rutile SnO2 in P42/mnm, Zn on Sn's site next to a vacancy of O, charge +1, spin 1/2, about Cs symmetry, nucleus: Sn with 6 O at 2.04 to 2.08 Å, 4.77 Å from the atom with the most spin, mean of 2 alike / PBEsol on HSE06 geometries (remark: the isotropic part lacks core polarization) / Fermi contact term of the ¹¹⁹Sn hyperfine interaction: 27.5 MHz / axial component b of the tin-119 hyperfine tensor (A∥ = A_iso + 2b): -0.77 MHz